Computed values

Compound  Space group  Case  Functional  Remark  Result
amorphous InGaZnO4 quenched at 3 K/ps  -  O atom (neighbours Ga at 1.86 Å (which has 4 O), Ga at 1.99 Å (5 O), In at 2.23 Å (5 O), In at 2.28 Å (5 O); 2.23 Å from the defect) at an O vacancy holding one H (charge -1; as H on metal; the missing O was bonded to 3 In; nearest metals In at 1.6 Å, In at 2.1 Å, In at 2.2 Å, Ga at 2.9 Å and Ga at 3.5 Å)  HSE06 ΔSCF on r2SCAN geometries  not checked against measurements; a learned potential made the glass; metals trap two of the electrons, and in HSE06 such forms are almost never as stable as charge +1; without the cell's charged background, about 0.2 eV higher per unit of positive charge  O 1s chemical shift in binding energy, referenced to the average of all O sites in the defect-free film 0.33 eV
bilayer of a-Al2O3 on top of a-InGaZnO4  -  O atom (bonded to 3 Al at 1.77 to 1.87 Å; 4.3 Å from the defect's centre; 4.6 Å into the amorphous Al2O3 from the interface) at an O vacancy (charge 0; 0.4 Å into the amorphous Al2O3 from the interface) in a stack  PBEsol ΔSCF on HSE06 geometries  atoms' shifts narrowly missed their lab check; one small model of the interface; includes a wider rearrangement of the stack  O 1s BE shift vs. the same atom without the defect -0.07 eV; O 1s binding-energy shift excluding final-state screening, vs. the same atom with no defect -0.11 eV; final-state (screening) contribution to the O 1s binding energy shift relative to the same atom in the defect-free structure 0.04 eV
amorphous 1:2:1 indium-gallium-zinc oxide  -  O atom (of a hydroxyl; neighbours In at 2.17 Å (which has 6 O), In at 2.21 Å (6 O), In at 2.63 Å (5 O); H at 0.972 Å; 0.97 Å from the defect) at an O vacancy holding two H (charge +2; as one H on metal and a hydroxyl; the missing O was bonded to 2 In, 1 Ga and 1 Zn; nearest metals Zn at 2.0 Å, Ga at 2.1 Å, In at 2.5 Å, In at 2.9 Å and Ga at 3.2 Å)  LAK ΔSCF on r2SCAN geometries  a learned potential made the glass; without the cell's charged background, about 0.2 eV higher per unit of positive charge  O 1s chemical shift in binding energy, referenced to the average of all O sites in the defect-free film 1.58 eV
zinc monoxide  -  S on the O site adjacent to an O vacancy, charge 0, atom: O with 4 Zn at 1.96 to 1.97 Å, 3.3 Å from the defect  PBEsol ΔSCF on r2SCAN geometries  such values missed their lab check  O 1s core-level shift relative to the perfect crystal -0.04 eV
(101) face of alpha-cristobalite SiO2 carrying 4.9 hydroxyls per square nanometre as single silanols  -  O atom (in C6H17HfN2O; bonded to H and Hf; accepting an H bond from O) of the adsorbed product of the step O-Hf(NEtMe)3* + H2O → O-Hf(NEtMe)2(OH)* + HNEtMe (earlier: Hf(NEtMe)4 binds at O-H and loses NEtMe as HNEtMe), 0.61 nm⁻² coverage  PBEsol ΔSCF on r2SCAN+rVV10 geometries  not checked against measurements; the product may have lower forms  O 1s chemical shift referenced to the oxygen atom bonded to 2 H in the free H2O molecule -2.77 eV
clean Ir(111) surface  -  O atom (in CO; bonded to C; one of 2 alike) of reacted CoCp(CO)2 (split into C5H5Co (on Ir) and 2 × CO (on Ir)), 0.98 nm⁻² coverage  PBEsol ΔSCF on r2SCAN+rVV10 geometries  not checked against measurements; other products may be lower  core-level O 1s binding-energy shift (relative to O bonded to C in gaseous CoCp(CO)2, after adding the adsorbate-free surface's work function) -1.19 eV
orthorhombic Hf0.5Zr0.5O2(100) on amorphous Al2O3  -  O atom (bonded to 2 Hf at 2.08 to 2.22 Å and 2 Zr at 2.10 to 2.44 Å; 2.8 Å into the orthorhombic Hf0.5Zr0.5O2 from the interface) in a stack  PBEsol ΔSCF on HSE06 geometries  atoms' shifts narrowly missed their lab check; one small model of the interface; the alloy is an ordered stand-in  O 1s BE shift (vs. mean line inside orthorhombic Hf0.5Zr0.5O2) 0.05 eV; initial-state part of the O 1s shift (relative to the mean line inside the orthorhombic Hf0.5Zr0.5O2) 0.00 eV; final-state (screening) part of the O 1s shift (relative to the mean line inside the orthorhombic Hf0.5Zr0.5O2) 0.05 eV
Si(100)-(2×1):H with H–Si–Si–H dimers  -  O atom (bonded to 2 Si of the surface) of reacted MoO2Cl2 (split into Cl2HMoO (with H from the slab, on Si) and O (on Si)), 0.85 nm⁻² coverage  HSE06 ΔSCF on r2SCAN+rVV10 geometries  not checked against measurements; other products may be lower  O 1s core-level shift (CLS) from the line of O bound to Mo in gas-phase MoO2Cl2 -2.73 eV
amorphous 1:4:1 indium-gallium-zinc oxide  -  O atom (of those within 4 Å) whose 1s level changes most at an O vacancy holding one H (charge +1)  r2SCAN ΔSCF  not checked against measurements; a learned potential made the glass; without the cell's charged background, about 0.2 eV higher per unit of positive charge; some sites include a lasting rearrangement of the glass  O 1s XPS binding-energy shift from the element's mean in the defect-free film (6-site average) 0.42 eV; O 1s chemical shift with respect to the average O 1s binding energy in the defect-free film, lowest of 6 sites -0.26 eV; O 1s core-level binding energy shift relative to the O average in the defect-free film (maximum over 6 sites) 1.00 eV
amorphous In-Ga-Zn oxide (In:Ga:Zn = 5:1:3)  -  O atom (of a hydroxyl; neighbours Zn at 2.03 Å (which has 3 O), In at 2.18 Å (5 O), In at 2.36 Å (6 O); H at 1.002 Å; 1.0 Å from the defect) at interstitial H (charge -1; as a hydroxyl; nearest metals Zn at 2.4 Å, In at 2.6 Å, Zn at 2.6 Å, In at 2.7 Å and Zn at 2.9 Å)  LAK ΔSCF on r2SCAN geometries  a learned potential made the glass; it may ionize in a larger cell; metals trap two of the electrons, and in HSE06 such forms are almost never as stable as charge +1; includes a lasting rearrangement of the glass; without the cell's charged background, about 0.2 eV higher per unit of positive charge  O 1s chemical shift in binding energy, referenced to the average of all O sites in the defect-free film 0.98 eV
Si(001)-supported HfO2/SiO2 containing Al dopants  -  O atom (bonded to 2 Si at 1.63 to 1.64 Å with an angle of 146°; at the Si/SiO2 interface at the channel's upper face) in a stack  HSE06 ΔSCF  atoms' shifts narrowly missed their lab check; one small model of the interface  O 1s BE shift (vs. mean line inside the a-SiO2 on top of the channel) -1.12 eV
SiO2/Si(001) (model 2)  -  O atom (bonded to 2 Si at 1.62 to 1.64 Å with an angle of 137°; 2.7 Å from the defect's centre; 0.6 Å into the amorphous SiO2 from the interface) at interstitial H (charge +1; 1.9 Å into the Si from the interface) in a stack  PBEsol ΔSCF on HSE06 geometries  atoms' shifts narrowly missed their lab check; one small model of the interface  O 1s BE shift vs. the same atom without the defect 0.75 eV; O 1s binding-energy shift excluding final-state screening, vs. the same atom with no defect 0.83 eV; final-state (screening) contribution to the O 1s binding energy shift relative to the same atom in the defect-free structure -0.08 eV
amorphous Al2O3 on (-201) β-Ga2O3  -  O atom (bonded to 1 H at 1.07 Å and 3 Ga at 1.92 to 2.09 Å; bonded to the added H; 3.7 Å into the β-Ga2O3 from the interface) at an O vacancy with added H (charge +3; 4.6 Å into the β-Ga2O3 from the interface) in a stack  r2SCAN ΔSCF on HSE06 geometries  atoms' shifts narrowly missed their lab check; one small model of the interface; the glass has partly ordered; includes a wider rearrangement of the stack; atoms move off their sites; the passivant doesn't stay bonded at the defect  O 1s BE shift vs. the same atom without the defect 2.27 eV
In2O3 with an amorphous structure  -  O atom (neighbours In at 2.06 Å (which has 4 O), In at 2.21 Å (4 O), In at 2.24 Å (5 O); 2.84 Å from the defect) at an O vacancy (charge 0; the missing O was bonded to 3 In; nearest metals In at 1.7 Å, In at 2.0 Å, In at 2.6 Å, In at 3.8 Å and In at 3.8 Å)  HSE06 ΔSCF on r2SCAN geometries  not checked against measurements; a learned potential made the glass; it may ionize in a larger cell  O 1s chemical shift in binding energy, referenced to the average of all O sites in the defect-free film -0.19 eV
amorphous Al2O3 on amorphous In3GaZn2O8  -  O atom (bonded to 1 H at 0.98 Å, 1 Zn at 1.97 Å and 1 In at 2.14 Å; bonded to the added H; 1.7 Å into the amorphous In3GaZn2O8 from the interface) at an O vacancy with added 2 H (charge +2; 2.0 Å into the amorphous In3GaZn2O8 from the interface) in a stack  PBEsol ΔSCF on HSE06 geometries  atoms' shifts narrowly missed their lab check; one small model of the interface; includes a wider rearrangement of the stack; the passivant doesn't stay bonded at the defect  O 1s BE shift vs. the same atom without the defect 1.71 eV; O 1s binding-energy shift excluding final-state screening, vs. the same atom with no defect 1.07 eV; final-state (screening) contribution to the O 1s binding energy shift relative to the same atom in the defect-free structure 0.64 eV
non-crystalline HfO2 carrying 6.7 OH per nm² of surface  -  O atom (bonded to C, and to Hf of the surface) of intact adsorbed CF3COOH, 0.84 nm⁻² coverage  PBEsol ΔSCF on r2SCAN+rVV10 geometries  not checked against measurements; one small patch, and a learned potential made the glass; at best metastable, as a reacted form is lower; a bond of the surface opens  O 1s core-level shift (CLS) from the line of O bound to C in gas-phase CF3COOH -3.49 eV
monoclinic zirconium(IV) oxide  P21/c, #14  Cu on the Zr site, charge -3, atom: O with 2 Zr at 1.96 to 2.05 Å and 1 Cu at 1.97 Å, 2.0 Å from the defect  PBEsol ΔSCF on r2SCAN geometries  such values missed their lab check  O 1s core-level shift relative to the same site in the perfect crystal -0.72 eV; O 1s BE shift referenced to the mean over O sites in the pristine host -0.94 eV
SiO2 on Si0.75Ge0.25(001) pseudomorphic to Si  -  O atom (bonded to 2 Si at 1.61 to 1.68 Å with an angle of 150°; 2.5 Å from the defect's centre; 0.1 Å into the Si0.75Ge0.25 from the interface) at interstitial H (charge +1; 1.0 Å into the Si0.75Ge0.25 from the interface) in a stack  PBEsol ΔSCF on HSE06 geometries  atoms' shifts narrowly missed their lab check; one small model of the interface; the alloy is an ordered stand-in  O 1s BE shift vs. the same atom without the defect 0.80 eV; O 1s binding-energy shift excluding final-state screening, vs. the same atom with no defect 0.81 eV; final-state (screening) contribution to the O 1s binding energy shift relative to the same atom in the defect-free structure -0.01 eV
amorphous 1:3:2 indium-gallium-zinc oxide  -  O atom (of a hydroxyl; neighbours Zn at 1.99 Å (which has 4 O), Ga at 2.10 Å (5 O); H at 0.981 Å; 0.98 Å from the defect) at interstitial H (charge -1; as a hydroxyl; nearest metals Zn at 2.3 Å, Ga at 2.4 Å, Ga at 2.4 Å, In at 2.8 Å and In at 3.2 Å)  LAK ΔSCF on r2SCAN geometries  a learned potential made the glass; metals trap two of the electrons, and in HSE06 such forms are almost never as stable as charge +1; includes a lasting rearrangement of the glass; without the cell's charged background, about 0.2 eV higher per unit of positive charge  O 1s chemical shift in binding energy, referenced to the average of all O sites in the defect-free film 1.40 eV
beta-Ga2O3  C2/m  interstitial C, charge 0, on the O site with 3 Ga at 1.84 to 1.94 Å, atom: O with 1 C at 1.26 Å and 1 Ga at 1.92 Å, 1.3 Å from the defect  PBEsol ΔSCF on r2SCAN geometries  such values missed their lab check  O 1s core-level shift relative to the same site in the perfect crystal 1.55 eV; O 1s BE shift referenced to the mean over O sites in the pristine host 1.33 eV
clean Ru(0001) surface  -  O atom (in O2Ru; bonded to Ru, and to Ru of the surface) of reacted RuO4 (split into O2Ru (on Ru) and 2 × O (on Ru)), 0.99 nm⁻² coverage  r2SCAN ΔSCF on r2SCAN+rVV10 geometries  not checked against measurements; other products may be lower  O 1s binding energy plus the adsorbate-free surface's work function minus the 1s binding energy of O bonded to Ru in gaseous RuO4 -4.65 eV; initial-state part of BE(O 1s) + Φ(adsorbate-free surface) − BE(1s of Ru-bonded O in RuO4 gas) -1.28 eV; final-state contribution to the O 1s core-level shift relative to O bonded to Ru in gas-phase RuO4, with the work function of the adsorbate-free surface added -3.37 eV
amorphous InGaO_x (In/Ga = 3/1)  -  O atom (of a hydroxyl; neighbours In at 2.17 Å (which has 6 O), Ga at 2.17 Å (6 O), In at 2.34 Å (5 O); H at 0.979 Å; 0.98 Å from the defect) at an O vacancy holding two H (charge +2; as one H on metal and a hydroxyl; the missing O was bonded to 3 In; nearest metals In at 1.8 Å, In at 2.2 Å, In at 2.3 Å, In at 3.7 Å and In at 3.7 Å)  LAK ΔSCF on r2SCAN geometries  a learned potential made the glass; without the cell's charged background, about 0.2 eV higher per unit of positive charge  O 1s chemical shift in binding energy, referenced to the average of all O sites in the defect-free film 1.61 eV
amorphous In-Zn oxide (In:Zn = 1:1)  -  O atom (of a hydroxyl; neighbours In at 2.14 Å (which has 6 O), In at 2.19 Å (6 O), In at 2.39 Å (6 O); H at 0.989 Å; 0.99 Å from the defect) at an O vacancy holding two H (charge +2; as one H on metal and a hydroxyl; the missing O was bonded to 4 In; nearest metals In at 2.0 Å, In at 2.1 Å, In at 2.4 Å, In at 2.6 Å and In at 3.5 Å)  HSE06 ΔSCF on r2SCAN geometries  a learned potential made the glass; without the cell's charged background, about 0.2 eV higher per unit of positive charge  O 1s chemical shift in binding energy, referenced to the average of all O sites in the defect-free film 1.35 eV
clean Mo(110) surface  -  O atom (bonded to 3 Mo of the surface) of reacted MeSO3H (split into CH3OS (on Mo), O (on Mo) and OH (on Mo)), 0.89 nm⁻² coverage  r2SCAN ΔSCF on r2SCAN+rVV10 geometries  not checked against measurements; other products may be lower  core-level O 1s binding-energy shift (relative to O bonded to S in gaseous MeSO3H, after adding the adsorbate-free surface's work function) -3.62 eV; initial-state part of the O 1s shift (relative to O bonded to S in gaseous MeSO3H, after adding the adsorbate-free surface's work function) 0.90 eV; final-state (screening) part of the O 1s shift (relative to O bonded to S in gaseous MeSO3H, after adding the adsorbate-free surface's work function) -4.52 eV
alpha-aluminum(III) oxide  R-3c, #167  As on the Al site, charge 0, atom: O with 3 Al at 1.85 to 1.98 Å and 1 As at 2.14 Å, 2.1 Å from the defect  PBEsol ΔSCF on r2SCAN geometries  such values missed their lab check  O 1s core-level shift relative to the perfect crystal -0.32 eV